V7Rh in I4/mmm
functional: WC
remark: doubtful: it includes the strain energy of another functional's geometry
E_f: -0.20 eV atom⁻¹

SnVS4 in R3m
functional: rev-vdW-DF2
E_f: -0.54 eV atom⁻¹

K2CaI4 in I4/mmm
functional: r2SCAN
E_f: -1.84 eV atom⁻¹

Co2SiGe in P21
functional: SevenNet-0 (machine-learned potential)
E_f: -0.41 eV atom⁻¹

Sr2Ca3Ni2 in C2/m
functional: optB86b-vdW
remark: doubtful: it includes the strain energy of another functional's geometry
E_f: -0.05 eV atom⁻¹

Sr2AsI in R-3m
functional: SevenNet-l3i5 (machine-learned potential)
E_f: -1.49 eV atom⁻¹

MnIrCoAl in P4/nmm
functional: HSE06
remark: doubtful: it includes the strain energy of another functional's geometry
E_f: -0.56 eV atom⁻¹

RbMg3CdP3 in Pmm2
functional: HSE06
remark: doubtful: it includes the strain energy of another functional's geometry
E_f: -0.61 eV atom⁻¹

Cd7BeS7Se in R3m
functional: SevenNet-l3i5 (machine-learned potential)
E_f: -0.65 eV atom⁻¹

Sr2TiNbO6 in C2/m
functional: SOGGA
E_f: -3.09 eV atom⁻¹

MoCu3 in Pm-3n
functional: PBEsol
E_f: 0.56 eV atom⁻¹

In2CoNi9 in P4/mmm
functional: MACE-MPA-0 (machine-learned potential)
E_f: -0.02 eV atom⁻¹

HfTi3S8 in R-3m
functional: r²SCAN+D3(BJ)
E_f: -1.63 eV atom⁻¹

Li2MgTiS4 in I-4
functional: PET-MAD-S 1.6 (machine-learned potential)
E_f: -1.55 eV atom⁻¹

Sc4Ag2ZnAl in R-3m
functional: optB86b-vdW
remark: doubtful: it includes the strain energy of another functional's geometry
E_f: -0.35 eV atom⁻¹

Na4Y2ScInS8 in C2/m
functional: r2SCAN
E_f: -1.85 eV atom⁻¹